According to r2SCAN+rVV10, the band of the Si-O stretch of OH bonded to Si (mixed with the bend of OH bonded to Si; motion of the slab's own bonds; 5 modes per cell) at the reacting site before the step O-SiMe3* + ZrCl4 → O-ZrCl3* + SiMe3Cl (earlier: SiMe3(NMe2) binds at O-H and loses NMe2 as HNMe2) on α-cristobalite SiO2(101) slab bearing 4.9 single silanols (≡Si-OH) per square nanometer of surface (1.6 nm² cell) (remark: such values missed their lab check in r2SCAN+rVV10) has a minimum harmonic wavenumber among the band's modes of 894 cm-1 and a highest harmonic frequency in the band of 976 cm-1.